[GGA-PBEsol] TiSiC2 (space group R3m): computed energy band gap = 1.23 eV